Compound & Space group & Case & Theory & Result \\
\hline
K$_{2}$CdSiS$_{4}$ & I$\bar{4}$ & - & DFT (r2SCAN) & formation energy -1.15 eV/atom \\
Si$_{3}$P$_{2}$ & Imma & carriers: both & a calculation of masses (PBEsol's bands fitted to HSE06's, without spin-orbit coupling) & smallest principal electron effective mass (HSE06) 0.14 m0; m$_{e}$* (HSE06, heaviest direction) 1.30 m0; electron density-of-states effective mass (HSE06) 0.48 m0; assured m*$_{DOS}$,e (HSE06) 0.47 m0; N$_{v}$*K* (electrons, HSE06) 1.8; assured N$_{v}$*K* for electrons (HSE06) 1.8 \\
Lu$_{5}$Re$_{2}$C$_{7}$ & Cmmm & - & DFT (r2SCAN) & density ρ 11.89 g cm⁻³; energy above the convex hull of competing phases -39 meV per atom; atomization energy per atom 6.98 eV/atom; density of states at the Fermi level 0.19 per eV per atom \\
KGa5Sn8O16 & I-4 & - & DFT (r2SCAN) & density ρ 4.09 g cm⁻³; energy above the convex hull of competing phases 155 meV per atom; atomization energy per atom 4.45 eV/atom \\
Ag$_{3}$PSe$_{4}$ & Pmn2$_{1}$ & - & DFT (r2SCAN) & formation energy -0.16 eV/atom \\
LiCaYN$_{2}$ & P3m1 & - & G₀W₀@r²SCAN & G0W0-corrected r2SCAN minimum direct band gap 3.82 eV; energy difference between the lowest direct and fundamental quasiparticle gaps (G₀W₀, r²SCAN starting point) 0.05 eV \\
KCuO2 & Cmcm & - & DFT (r2SCAN) & calculated band-gap energy 1.21 eV \\
La2RuAlSi & Imm2 & - & DFT (r2SCAN) & net magnetization 0.00 μB per atom \\